Relaxed structures from a DFT study of these cases:
- La on Al's site with added H near the interface of amorphous Al2O3 on amorphous InGaZnO4
- La on Al's site near the interface of amorphous Al2O3 on amorphous InGaZnO4

They can include metastable forms and reference structures, such as a clean host or a free molecule. Learned potentials proposed many of the starting structures, and made any amorphous part.

A periodic cell (Al51Ga20HIn20LaO158Zn20, charge +1), relaxed in r2SCAN:
271
Lattice="11 0 0 0 11 0 0 0 25.6374" pbc="T T T"
Ga 8.314 3.742 0.326
O 7.598 9.488 0.256
O 0.301 9.933 0.257
In 2.586 3.966 0.52
Zn 6.964 0.253 0.737
Zn 3.568 0.567 0.726
O 5.729 7.179 0.662
Ga 5.713 5.299 1.09
O 9.002 5.325 1.069
In 3.612 7.531 1.097
In 9.44 9.119 1.081
O 5.87 3.235 1.196
In 10.976 6.158 1.168
O 1.428 7.737 1.15
O 3.861 5.397 1.348
O 9.09 2.666 1.636
O 3.366 9.845 1.64
O 3.099 2.224 1.675
Zn 10.994 2.911 1.665
O 0.414 0.987 1.772
Zn 1.492 9.667 1.85
O 0.944 4.492 2.182
O 5.843 0.31 2.397
O 9.66 7.544 2.527
O 8.802 10.614 2.514
Ga 5.818 2.139 2.603
O 6.432 5.572 2.868
Zn 8.47 5.815 2.915
Ga 10.375 0.334 3.129
O 4.358 7.734 3.088
Ga 2.867 2.055 3.47
Zn 8.88 2.887 3.539
O 0.403 9.744 3.479
In 4.303 9.926 3.526
O 1.085 6.741 3.694
O 7.17 2.136 3.864
O 4.617 2.729 3.907
Zn 5.003 4.74 3.961
Ga 1.342 4.904 3.97
Ga 10.755 7.987 3.951
O 9.394 4.585 4.234
Zn 2.914 7.142 4.24
In 7.42 10.971 4.207
O 2.938 0.417 4.261
In 6.088 7.371 4.281
O 1.637 3.046 4.354
O 10.11 1.489 4.534
O 6.059 9.437 4.509
O 3.221 5.218 4.561
O 7.976 6.961 4.999
Zn 1.58 10.177 5.013
O 2.972 8.864 5.079
Ga 5.755 2.484 5.509
O 6.189 4.299 5.54
Zn 0.127 2.959 5.624
O 8.803 10.165 5.589
O 10.7 8.184 5.741
O 0.86 4.955 5.904
In 8.336 5.057 5.933
O 6.642 0.979 6.002
O 5.058 6.849 6.077
In 2.804 4.124 6.373
O 4.151 2.427 6.564
In 8.728 8.303 6.593
In 9.822 0.579 6.673
Zn 0.343 6.609 6.721
O 0.883 10.793 6.713
Zn 2.771 0.954 6.928
In 3.912 8.348 6.874
O 9.739 2.687 7.04
O 1.535 2.579 7.126
O 4.179 10.45 7.239
Zn 5.676 5.394 7.28
O 9.454 6.361 7.347
O 1.783 7.763 7.57
O 7.042 8.872 7.729
In 6.398 10.899 7.714
O 7.498 4.491 7.762
Ga 0.826 9.357 7.895
O 3.989 4.559 8.112
O 8.431 0.482 8.323
In 8.07 2.633 8.498
Ga 4.325 2.712 8.529
O 10.117 9.074 8.547
O 6.033 1.998 8.609
In 0.275 3.095 8.704
O 3.274 1.19 9.018
Zn 8.612 5.593 8.957
O 4.203 8.376 8.98
O 5.932 6.109 9.145
Ga 3.861 10.28 9.124
O 10.959 1.089 9.255
O 1.956 9.819 9.365
Zn 2.261 7.724 9.536
In 6.322 8.13 9.502
O 9.542 3.933 9.614
O 5.639 10.511 9.788
Zn 1.64 0.661 10.01
O 1.643 3.909 10.053
Ga 4.619 5.242 10.079
Ga 9.937 8.004 10.065
O 0.425 6.969 10.187
O 8.325 7.067 10.207
In 9.372 0.242 10.29
O 4.441 3.381 10.419
Zn 6.006 1.549 10.532
O 7.951 1.862 10.59
O 3.191 6.42 10.653
Ga 2.804 3.104 11.312
In 1.275 5.523 11.433
O 9.598 9.373 11.354
In 9.28 3.154 11.596
O 6.009 8.382 11.621
O 2.154 1.439 11.704
O 3.507 9.255 11.705
O 5.398 5.81 11.809
Zn 7.343 6.314 11.834
Ga 4.317 7.46 11.799
Zn 5.269 10.192 11.901
O 5.13 1.046 12.138
O 10.146 1.2 12.094
O 10.995 4.008 12.4
O 8.192 4.7 12.55
O 2.689 4.41 12.637
O 1.482 7.586 12.771
Ga 0.8 1.125 12.893
Ga 9.23 9.03 13.12
Ga 2.382 9.195 13.107
H 10.08 5.694 13.182
O 7.949 7.691 13.349
Zn 4.389 4.948 13.369
Ga 5.775 1.763 13.635
O 5.641 3.568 13.63
O 7.654 2.085 13.683
O 4.429 7.542 13.666
O 1.344 10.581 13.772
Al 7.402 3.875 13.911
Ga 6.199 8.27 13.859
O 10.629 5.762 13.988
O 6.188 10.093 14.07
Al 10.953 3.906 14.204
Al 0.732 7.153 14.247
O 0.548 2.199 14.34
O 9.369 10.409 14.322
O 10.361 8.19 14.552
In 9.193 1.379 14.887
O 9.298 3.629 14.988
O 2.89 9.076 14.969
O 7.036 5.108 15.086
Al 3.565 7.437 15.328
O 5.321 1.372 15.412
O 4.113 5.664 15.378
O 1.9 6.615 15.385
La 8.777 6.401 15.563
O 6.151 7.474 15.56
Al 1.855 10.374 15.591
Al 6.204 10.846 15.678
O 3.064 3.282 15.763
O 0.756 4.207 15.81
Al 9.793 9.441 15.758
Al 2.458 4.947 15.982
Al 1.351 2.436 16.072
Al 5.723 5.699 16.113
O 2.206 0.922 16.233
O 7.828 0.302 16.268
O 0.365 9.81 16.423
Al 4.564 2.675 16.461
O 8.465 8.556 16.46
O 10.492 1.848 16.629
O 5.578 9.666 16.831
Al 9.589 3.392 16.898
O 5.591 4.064 16.997
Al 6.8 8.289 17.054
O 3.841 7.604 17.207
O 7.934 2.712 17.392
O 8.899 4.971 17.369
O 6.731 6.297 17.552
O 2.723 10.08 17.639
Al 7.195 4.295 17.773
O 2.433 5.182 17.75
Al 4.197 9.229 17.842
Al 7.853 1.038 17.886
O 4.259 1.796 17.941
O 1.55 2.549 18.017
Al 2.609 0.956 18.145
Al 0.935 9.544 18.126
Al 2.699 6.802 18.348
O 1.342 7.872 18.467
O 10.338 3.438 18.6
O 6.441 0.428 18.715
Al 10.901 1.723 18.691
Al 1.166 4.246 18.692
O 0.921 0.187 18.843
O 9.321 0.75 18.819
O 6.861 8.476 18.813
O 10.269 9.077 18.797
O 0.125 5.689 18.921
Al 9.462 4.987 19.291
Al 7.245 6.738 19.272
Al 10.704 7.393 19.343
O 8.973 6.771 19.431
Al 5.067 1.426 19.524
O 7.475 4.657 19.487
O 4.563 9.251 19.628
Al 9.471 10.271 19.78
O 3.308 0.792 19.922
O 3.458 6.681 19.935
Al 6.381 9.914 19.884
O 1.932 4.197 20.353
O 5.943 6.344 20.41
O 0.5 1.888 20.472
O 5.948 2.725 20.49
O 7.978 10.201 20.618
Al 1.012 0.171 20.765
Al 6.15 4.562 20.849
Al 4.853 7.715 20.772
O 5.526 0.276 20.94
O 2.047 9.688 20.858
O 9.808 4.657 21.017
Al 3.749 10.378 21.007
Al 2.975 5.439 21.094
O 0.147 7.411 21.055
O 10.452 10.415 21.176
Al 1.345 2.965 21.513
O 6.218 8.733 21.491
O 4.397 4.541 21.672
Al 1.667 8.136 21.824
Al 6.587 1.6 21.857
Al 0.095 5.734 21.89
O 3.637 8.248 22.017
O 1.88 6.255 22.202
Al 7.59 9.584 22.222
O 8.254 2.301 22.272
O 7.193 4.824 22.348
Al 8.854 4.138 22.42
O 2.739 2.423 22.522
O 1.05 0.45 22.577
O 0.528 3.972 22.675
O 3.867 10.878 22.822
Al 10.632 10.245 22.938
Al 4.165 3.351 22.961
O 9.081 9.064 23.045
O 6.984 0.08 23.063
O 5.62 2.366 23.168
O 9.835 5.917 23.164
O 0.785 8.843 23.31
Al 2.504 0.844 23.36
O 5.04 6.43 23.6
Al 6.595 5.757 23.739
Al 4.176 7.907 23.654
Al 9.313 7.446 23.809
Al 5.352 10.819 23.803
Al 8.712 1.703 23.897
O 10.02 0.534 24.224
O 9.333 3.516 24.201
O 7.604 7.16 24.215
O 5.397 9.108 24.276
Al 0.113 3.956 24.354
O 4.08 3.475 24.722
O 2.864 8.066 24.785
O 2.167 0.561 25.021
Al 1.076 8.404 25.045
Al 5.732 2.638 25.056
O 6.712 4.603 25.117
O 7.521 1.949 25.212
O 1.025 5.171 25.223
Al 6.598 8.221 25.234
O 5.214 0.807 25.282
O 10.295 7.679 25.27
O 0.593 2.601 25.376
Al 0.46 0.771 25.542

A periodic cell (Al51Ga20HIn20LaO158Zn20, charge +1), relaxed in r2SCAN:
271
Lattice="11 0 0 0 11 0 0 0 25.6374" pbc="T T T"
O 7.611 9.486 0.249
Ga 8.324 3.74 0.328
O 0.313 9.926 0.252
In 2.594 3.955 0.519
Zn 3.584 0.558 0.727
O 5.736 7.169 0.653
Zn 6.989 0.251 0.759
Ga 5.718 5.289 1.092
O 9.008 5.322 1.072
In 3.621 7.524 1.098
In 9.451 9.118 1.077
O 5.879 3.23 1.198
In 10.985 6.153 1.177
O 1.438 7.732 1.151
O 3.865 5.39 1.345
O 9.092 2.662 1.641
O 3.368 9.834 1.635
O 3.103 2.215 1.675
Zn 10.994 2.901 1.665
O 0.411 0.977 1.771
Zn 1.493 9.664 1.856
O 0.949 4.475 2.178
O 5.832 0.306 2.396
O 9.649 7.544 2.518
O 8.786 10.619 2.506
Ga 5.806 2.135 2.606
O 6.422 5.567 2.873
Zn 8.459 5.816 2.915
Ga 10.36 0.336 3.128
O 4.352 7.724 3.094
Ga 2.853 2.048 3.469
Zn 8.867 2.881 3.543
O 0.385 9.74 3.471
In 4.29 9.919 3.529
O 1.055 6.722 3.674
O 7.159 2.125 3.868
O 4.603 2.721 3.909
Ga 10.739 7.982 3.947
Zn 4.985 4.738 3.965
Ga 1.323 4.886 3.971
O 2.917 0.404 4.245
O 9.37 4.583 4.235
Zn 2.883 7.131 4.213
In 7.406 10.972 4.219
In 6.073 7.367 4.298
O 1.623 3.029 4.364
O 10.092 1.486 4.537
O 6.043 9.437 4.513
O 3.198 5.213 4.561
O 7.965 6.961 4.993
Zn 1.555 10.182 5.012
O 2.934 8.849 5.063
Ga 5.722 2.48 5.521
O 6.161 4.292 5.542
Zn 0.102 2.945 5.639
O 8.785 10.168 5.601
O 10.685 8.178 5.733
O 0.829 4.942 5.891
In 8.298 5.051 5.929
O 6.628 0.99 6.024
O 5.049 6.836 6.095
In 2.77 4.117 6.377
O 4.114 2.419 6.567
In 8.714 8.3 6.6
In 9.784 0.578 6.704
Zn 0.311 6.591 6.712
O 0.853 10.794 6.715
Zn 2.729 0.95 6.935
In 3.866 8.326 6.857
O 9.703 2.682 7.057
O 1.493 2.582 7.152
O 4.14 10.434 7.216
Zn 5.638 5.381 7.316
O 9.43 6.344 7.336
O 1.75 7.731 7.566
O 7.008 8.865 7.708
In 6.369 10.897 7.725
O 7.455 4.503 7.763
Ga 0.797 9.328 7.865
O 3.944 4.554 8.115
O 8.394 0.494 8.364
In 8.022 2.644 8.512
Ga 4.267 2.712 8.54
O 10.076 9.047 8.477
O 5.981 2.01 8.642
In 0.236 3.121 8.735
O 3.234 1.171 9.003
Zn 8.585 5.598 8.953
O 4.147 8.348 8.956
Ga 3.81 10.255 9.092
O 5.881 6.071 9.212
O 10.906 1.13 9.339
O 1.909 9.805 9.345
Zn 2.211 7.692 9.547
In 6.257 8.111 9.464
O 9.48 3.942 9.619
O 5.596 10.47 9.749
Zn 1.609 0.64 10.003
O 1.587 4.005 10.046
Ga 9.882 8.032 10.026
Ga 4.533 5.242 10.133
O 0.366 7.009 10.226
O 8.272 7.098 10.165
In 9.307 0.312 10.361
O 4.35 3.376 10.445
Zn 5.922 1.643 10.572
O 7.88 1.901 10.628
O 3.123 6.42 10.693
Ga 2.682 3.166 11.326
O 9.588 9.415 11.311
In 1.101 5.556 11.528
In 9.208 3.2 11.627
O 5.969 8.334 11.606
O 2.089 1.468 11.677
O 3.481 9.255 11.688
Zn 7.257 6.359 11.773
Zn 5.252 10.152 11.773
O 5.3 5.789 11.886
Ga 4.244 7.445 11.857
O 5.084 0.968 12.124
O 10.029 1.204 12.251
O 10.986 3.867 12.337
O 7.981 4.677 12.477
O 2.555 4.444 12.682
O 1.571 7.61 12.813
Ga 0.759 1.201 12.899
Ga 9.256 9.05 13.068
Ga 2.379 9.248 13.112
O 7.957 7.74 13.276
Zn 4.25 4.943 13.423
O 5.373 3.431 13.556
Ga 5.662 1.622 13.674
O 7.513 2.1 13.718
Al 7.075 3.842 13.723
O 4.458 7.621 13.722
Ga 6.22 8.327 13.834
O 1.317 10.626 13.766
O 10.808 5.719 13.938
O 6.218 10.142 14.104
Al 0.041 3.959 14.157
Al 0.766 7.097 14.241
O 0.744 2.296 14.335
O 9.326 10.399 14.327
O 10.377 8.178 14.482
In 9.12 1.417 14.854
O 9.41 3.599 14.949
O 6.954 5.002 14.998
O 2.918 9.146 14.975
La 8.855 6.182 15.164
Al 3.541 7.486 15.341
O 4.131 5.712 15.387
O 5.295 1.332 15.481
O 1.919 6.668 15.46
O 6.392 7.458 15.496
Al 1.868 10.436 15.542
Al 9.908 9.427 15.664
Al 6.222 10.83 15.732
O 3.089 3.326 15.799
O 0.75 4.205 15.927
Al 2.449 4.979 16.03
Al 1.39 2.449 16.073
Al 5.755 5.697 16.091
O 7.851 0.271 16.287
O 2.257 0.933 16.262
O 0.425 9.798 16.407
Al 4.577 2.69 16.491
O 10.538 1.822 16.604
O 8.71 8.502 16.691
Al 9.706 3.437 16.821
O 5.643 9.585 16.84
O 5.633 4.064 16.994
Al 6.84 8.182 17.069
O 3.867 7.622 17.212
O 8.012 2.716 17.342
O 8.922 5.013 17.257
O 6.693 6.322 17.559
H 9.162 8.606 17.607
Al 7.265 4.287 17.713
O 2.775 10.094 17.699
O 2.485 5.194 17.794
Al 7.887 1.061 17.878
Al 4.244 9.231 17.857
O 4.28 1.822 17.979
O 1.579 2.535 18.044
Al 0.996 9.552 18.108
Al 2.642 0.961 18.166
Al 2.732 6.821 18.366
O 1.358 7.887 18.496
O 10.362 3.45 18.566
O 6.47 0.431 18.703
Al 10.92 1.727 18.664
Al 1.199 4.241 18.687
O 10.216 9.053 18.729
O 0.92 0.168 18.844
O 9.344 0.755 18.82
O 6.963 8.473 18.818
O 0.165 5.686 18.925
Al 9.496 4.98 19.259
Al 7.276 6.701 19.275
Al 10.74 7.372 19.349
O 7.513 4.664 19.439
O 9.008 6.762 19.408
Al 5.099 1.425 19.538
O 4.624 9.237 19.632
Al 9.5 10.289 19.783
O 3.326 0.786 19.947
Al 6.427 9.909 19.882
O 3.489 6.692 19.951
O 1.949 4.194 20.359
O 5.977 6.332 20.416
O 0.512 1.88 20.463
O 5.995 2.718 20.491
O 8.013 10.226 20.632
Al 1.052 0.169 20.755
Al 6.181 4.549 20.838
Al 4.895 7.707 20.79
O 5.559 0.269 20.938
O 2.083 9.678 20.854
O 9.828 4.655 20.997
Al 3.783 10.364 21.018
Al 3.001 5.431 21.091
O 0.167 7.417 21.056
O 10.507 10.368 21.156
Al 1.355 2.957 21.51
O 6.267 8.724 21.49
O 4.423 4.527 21.66
Al 1.696 8.135 21.825
Al 6.619 1.593 21.865
Al 0.115 5.729 21.88
O 3.674 8.261 22.021
O 1.903 6.254 22.195
Al 7.62 9.587 22.23
O 8.285 2.295 22.274
O 7.221 4.816 22.338
Al 8.887 4.138 22.414
O 2.751 2.424 22.524
O 1.072 0.447 22.567
O 0.532 3.966 22.671
O 3.893 10.883 22.826
Al 10.663 10.237 22.931
Al 4.184 3.345 22.958
O 9.111 9.061 23.044
O 7.004 0.077 23.071
O 9.848 5.913 23.147
O 5.641 2.361 23.167
O 0.814 8.84 23.309
Al 2.523 0.843 23.36
O 5.064 6.426 23.574
Al 6.616 5.748 23.73
Al 4.197 7.901 23.66
Al 9.331 7.439 23.807
Al 5.374 10.816 23.813
Al 8.736 1.704 23.904
O 10.044 0.531 24.215
O 9.35 3.517 24.205
O 7.621 7.154 24.212
O 5.414 9.102 24.279
Al 0.129 3.95 24.355
O 4.094 3.47 24.719
O 2.879 8.049 24.784
O 2.182 0.553 25.018
Al 1.091 8.394 25.047
Al 5.748 2.634 25.058
O 6.722 4.595 25.112
O 7.539 1.945 25.214
O 1.035 5.168 25.224
Al 6.615 8.213 25.235
O 5.231 0.805 25.287
O 10.312 7.67 25.266
O 0.61 2.594 25.376
Al 0.475 0.763 25.542

A periodic cell (Al51Ga20HIn20LaO158Zn20, charge +1), relaxed in r2SCAN:
271
Lattice="11 0 0 0 11 0 0 0 25.6374" pbc="T T T"
O 7.587 9.492 0.247
Ga 8.313 3.75 0.328
O 0.296 9.935 0.254
In 2.579 3.965 0.519
Zn 6.974 0.262 0.74
Zn 3.566 0.568 0.726
O 5.724 7.185 0.675
Ga 5.703 5.3 1.088
O 8.991 5.328 1.091
In 3.6 7.529 1.093
In 9.43 9.121 1.066
O 5.852 3.235 1.194
In 10.965 6.161 1.18
O 1.417 7.74 1.156
O 3.851 5.396 1.347
O 9.09 2.665 1.63
O 3.354 9.847 1.639
O 3.087 2.224 1.678
Zn 10.993 2.91 1.664
O 0.412 0.986 1.769
Zn 1.48 9.672 1.853
O 0.935 4.49 2.188
O 5.832 0.312 2.398
O 9.635 7.558 2.526
O 8.78 10.634 2.476
Ga 5.796 2.143 2.601
O 6.407 5.564 2.87
Zn 8.451 5.828 2.935
Ga 10.353 0.336 3.111
O 4.321 7.729 3.088
Ga 2.838 2.051 3.47
Zn 8.864 2.896 3.527
O 0.381 9.749 3.48
In 4.274 9.92 3.53
O 1.045 6.738 3.691
O 7.156 2.148 3.853
O 4.591 2.724 3.907
Zn 4.972 4.732 3.95
Ga 10.729 7.998 3.949
Ga 1.316 4.904 3.978
O 9.388 4.58 4.246
Zn 2.873 7.138 4.226
In 7.379 10.968 4.164
O 2.91 0.411 4.254
In 6.041 7.352 4.279
O 1.619 3.048 4.366
O 10.1 1.491 4.517
O 6.035 9.419 4.496
O 3.195 5.219 4.56
O 7.937 6.921 4.971
Zn 1.554 10.185 5.024
O 2.929 8.855 5.075
Ga 5.718 2.483 5.508
O 6.157 4.298 5.539
O 8.777 10.149 5.517
Zn 0.108 2.982 5.63
O 10.645 8.176 5.741
O 0.844 4.973 5.916
In 8.315 5.027 5.943
O 6.583 0.957 5.96
O 5.023 6.851 6.088
In 2.786 4.125 6.378
In 8.661 8.286 6.521
In 9.792 0.587 6.589
O 4.129 2.425 6.579
Zn 0.295 6.618 6.738
O 0.843 10.788 6.719
In 3.842 8.335 6.874
Zn 2.737 0.963 6.961
O 9.716 2.701 7.016
O 1.514 2.593 7.138
O 4.128 10.437 7.245
Zn 5.648 5.382 7.276
O 9.4 6.375 7.364
O 1.708 7.792 7.599
O 7.017 8.864 7.685
In 6.353 10.884 7.671
O 7.471 4.451 7.761
Ga 0.793 9.404 7.962
O 3.963 4.556 8.117
O 8.414 0.456 8.225
In 8.065 2.585 8.487
O 6.018 1.98 8.608
Ga 4.31 2.709 8.553
In 0.25 3.105 8.713
O 10.103 9.164 8.698
O 3.259 1.184 9.029
Zn 8.566 5.546 8.97
O 4.152 8.354 8.97
O 5.906 6.097 9.135
Ga 3.828 10.264 9.14
O 10.972 1.089 9.215
In 6.274 8.125 9.446
O 1.939 9.827 9.419
O 9.478 3.861 9.641
Zn 2.216 7.688 9.556
O 5.627 10.469 9.754
In 9.431 0.064 10.149
Zn 1.626 0.687 10.054
O 1.58 3.93 10.096
Ga 4.582 5.242 10.074
Ga 9.914 7.943 10.111
O 0.399 6.918 10.201
O 8.299 7.025 10.2
O 4.399 3.389 10.423
Zn 6.033 1.421 10.487
O 7.983 1.676 10.549
O 3.16 6.404 10.672
Ga 2.77 3.133 11.322
O 9.56 9.291 11.386
In 1.183 5.518 11.535
In 9.31 2.89 11.577
O 6.014 8.333 11.56
O 2.182 1.452 11.738
O 3.537 9.267 11.727
O 5.379 5.774 11.808
Zn 7.232 6.479 11.819
Ga 4.295 7.446 11.794
O 10.245 1.019 11.999
Zn 5.301 10.152 11.956
O 5.202 1.022 12.132
O 10.876 3.939 12.387
O 8.23 4.734 12.511
O 2.653 4.406 12.683
H 9.12 5.101 12.697
O 1.536 7.585 12.785
Ga 0.83 1.094 12.924
Ga 9.247 9.008 13.155
Ga 2.425 9.185 13.151
Zn 4.399 4.916 13.385
O 7.922 7.691 13.39
Ga 5.864 1.786 13.592
O 7.773 2.118 13.592
O 5.749 3.593 13.639
O 4.455 7.53 13.645
O 1.397 10.578 13.818
Ga 6.196 8.261 13.927
Al 7.495 3.886 14.005
O 10.684 5.757 14.005
O 6.196 10.09 14.07
Al 10.93 3.989 14.197
Al 0.75 7.09 14.237
O 0.474 2.212 14.332
O 9.376 10.412 14.335
O 10.41 8.21 14.543
In 9.249 1.378 14.905
O 9.249 3.672 14.996
O 7.087 5.248 15.012
O 2.989 9.098 14.994
O 5.368 1.404 15.365
O 4.143 5.648 15.375
O 1.956 6.648 15.405
Al 3.644 7.444 15.354
La 8.951 6.384 15.541
O 5.993 7.528 15.623
Al 1.917 10.361 15.635
O 3.068 3.296 15.747
Al 6.215 10.864 15.676
O 0.743 4.191 15.85
Al 9.825 9.437 15.756
Al 2.462 4.967 15.983
Al 1.346 2.448 16.069
Al 5.764 5.718 16.093
O 2.213 0.943 16.229
O 7.835 0.342 16.259
Al 4.584 2.692 16.425
O 8.463 8.552 16.415
O 0.39 9.815 16.431
O 10.497 1.863 16.641
Al 9.614 3.41 16.924
O 5.655 4.065 16.932
O 5.602 9.71 16.857
Al 6.814 8.29 17.058
O 3.852 7.615 17.245
O 7.959 2.734 17.411
O 8.923 4.986 17.386
O 6.754 6.302 17.55
O 2.735 10.097 17.619
Al 7.218 4.321 17.779
O 2.448 5.189 17.757
Al 4.211 9.243 17.843
Al 7.871 1.057 17.887
O 4.288 1.818 17.913
O 1.562 2.555 18.027
Al 2.628 0.981 18.135
Al 0.94 9.555 18.134
Al 2.704 6.813 18.357
O 1.352 7.89 18.491
O 10.358 3.446 18.62
O 6.465 0.449 18.724
Al 10.918 1.73 18.707
Al 1.179 4.256 18.693
O 9.336 0.757 18.823
O 6.877 8.486 18.816
O 10.268 9.084 18.791
O 0.937 0.193 18.853
O 0.137 5.704 18.922
Al 9.476 5.001 19.301
Al 7.255 6.747 19.275
O 8.983 6.783 19.448
Al 10.714 7.405 19.352
Al 5.089 1.447 19.508
O 7.482 4.674 19.495
O 4.571 9.269 19.631
Al 9.474 10.276 19.781
O 3.337 0.813 19.895
O 3.458 6.689 19.947
Al 6.39 9.927 19.884
O 1.934 4.207 20.36
O 5.947 6.358 20.412
O 0.507 1.889 20.484
O 5.953 2.743 20.489
O 7.984 10.211 20.624
Al 1.01 0.173 20.775
Al 4.852 7.728 20.773
O 5.536 0.294 20.937
Al 6.153 4.577 20.852
O 2.068 9.709 20.869
O 9.818 4.664 21.024
Al 3.765 10.412 20.996
Al 2.977 5.449 21.104
O 0.158 7.421 21.063
O 10.457 10.408 21.177
Al 1.347 2.975 21.518
O 6.217 8.747 21.495
O 4.401 4.552 21.678
Al 1.68 8.146 21.83
Al 6.588 1.613 21.856
Al 0.1 5.744 21.899
O 3.636 8.237 22.025
O 1.881 6.258 22.216
Al 7.59 9.593 22.226
O 8.255 2.311 22.274
Al 8.858 4.149 22.425
O 7.195 4.833 22.353
O 2.741 2.424 22.519
O 1.045 0.453 22.587
O 0.531 3.977 22.684
O 3.873 10.889 22.816
Al 10.631 10.246 22.942
Al 4.165 3.356 22.961
O 9.08 9.068 23.05
O 6.985 0.088 23.069
O 5.622 2.375 23.169
O 9.832 5.92 23.167
O 0.786 8.848 23.313
Al 2.505 0.846 23.361
O 5.038 6.428 23.624
Al 6.595 5.758 23.745
Al 4.172 7.904 23.66
Al 9.307 7.449 23.81
Al 5.353 10.82 23.805
Al 8.706 1.706 23.899
O 10.015 0.538 24.227
O 9.331 3.522 24.208
O 7.6 7.163 24.221
O 5.388 9.109 24.279
Al 0.111 3.96 24.359
O 4.074 3.476 24.722
O 2.856 8.064 24.788
O 2.167 0.561 25.021
Al 1.07 8.403 25.048
Al 5.726 2.637 25.057
O 6.712 4.606 25.124
O 7.516 1.954 25.215
O 1.015 5.176 25.234
Al 6.587 8.222 25.236
O 5.211 0.809 25.283
O 10.29 7.678 25.271
O 0.597 2.603 25.376
Al 0.459 0.772 25.538
